{"compound": "RbPtAtO6", "space_group": "P312", "method": "r²SCAN", "nearest neighbours (Pt–O) [Å]": 1.99, "nearest neighbours (At–O) [Å]": 2.06, "nearest neighbours (Rb–O) [Å]": 2.87}
{"compound": "BaAl2 intermetallic", "space_group": "P4/nmm, No. 129", "method": "r²SCAN", "nearest neighbours (Al–Al) [Å]": 2.77, "nearest neighbours (Ba–Al) [Å]": 3.44}
{"compound": "LiCuHfSeS2", "space_group": "Cmcm, No. 63", "method": "r²SCAN", "nearest neighbours (Cu–S) [Å]": 2.25, "nearest neighbours (Cu–Se) [Å]": 2.42, "nearest neighbours (Hf–S) [Å]": 2.55, "nearest neighbours (Li–S) [Å]": 2.84}
{"compound": "YbPS4", "space_group": "I41/acd", "method": "r²SCAN", "nearest neighbours (P–S) [Å]": 2.03, "nearest neighbours (Yb–S) [Å]": 2.80}
{"compound": "Sc2ZrCo intermetallic", "space_group": "P4/mmm, No. 123", "method": "r²SCAN", "nearest neighbours (Sc–Co) [Å]": 2.73, "nearest neighbours (Zr–Zr) [Å]": 3.20}
{"compound": "CaInGe", "space_group": "C2/m", "method": "r²SCAN", "nearest neighbours (In–Ge) [Å]": 2.79, "nearest neighbours (Ca–Ge) [Å]": 3.09}
{"compound": "LaNiSn intermetallic", "space_group": "P-62m, No. 189", "method": "r²SCAN", "nearest neighbours (Ni–Sn) [Å]": 2.75, "nearest neighbours (La–Ni) [Å]": 3.05}
{"compound": "cesium scandium tin fluoride CsScSnF6", "space_group": "P3, No. 143", "method": "r²SCAN", "nearest neighbours (Sc–F) [Å]": 1.95, "nearest neighbours (Sn–F) [Å]": 2.19, "nearest neighbours (Cs–F) [Å]": 2.95}